Compound, Symmetry, System, Method, Result
intermetallic Sc₂Pt₂Ga, -, "(100)-oriented film, around 8 Å in thickness, indices relative to the ordered structure's axes", optPBE-vdW, calculated energy gap 0.0 eV
Cd₂Zn₃Se₂Te₃, Cm, "(010) face, slab thickness = 6.4 Å", r2SCAN, VBM depth below vacuum 5.6 eV